Computed values

At the LDA level, Cu4Ni2Sn3Sb3 [R32] (+2% biaxial strain in the (11-20) plane) (remark: doubtful) shows a strain energy per atom of 7.177 meV atom⁻¹.